First-principles data

formula; system; functional; remark; quadrupole coupling constant C_Q of ¹¹⁵In [MHz]; η (EFG)
amorphous InGaZnO4 of low density (5.24 g/cm³); In atom (bonded to 6 O at 2.05 to 2.42 Å), defect-free, quenched sample 5; DFT-r2SCAN; "such values missed their lab check, which had only other elements; a learned potential made the glass"; -270; 0.63